Computed values

Compound  System  Method  Remark  Surface-normal component of the infrared intensity per cell [km/mol]
α-cristobalite SiO2(101) with a single-silanol density of 4.9 nm⁻²  band of the Si-O stretch of O bonded to Si and Sn (mixed with the Sn-O stretch of O bonded to Si and Sn; one mode per cell) at the reacting site before the step Sn-O-H* + HfCl4 → Sn-O-HfCl3* + HCl (earlier: SnCl4 binds at O-H and loses Cl as HCl, then H2O replaces the grafted group's Cl with OH, releasing HCl (three times)), 1.6 nm² cell  rev-vdW-DF2  not checked against measurements  420